## CGe2Si3 in Cmc21, orthorhombic
PET-MAD-S 1.6 (machine-learned potential) results
E_form: 0.10 eV per atom